Computed values

Task: estimate the DFT-LDA result for wurtzite BeTe (P63mc) (remark: doubtful: it includes the strain energy of another functional's geometry).
Answer: E − E_ZB 4.79 meV/atom

Q: What does RPA@r2SCAN give for B1 MgSe?
A: The E − E_ZB is -4.76 meV/atom.

Q: What does r2SCAN meta-GGA give for wurtzite AlAs (P63mc)?
A: The E − E_ZB is 6.61 meV/atom.

Task: estimate the GFN1-xTB (tight binding) result for SiGe (Pmma).
Answer: E − E_ZB -17.75 meV/atom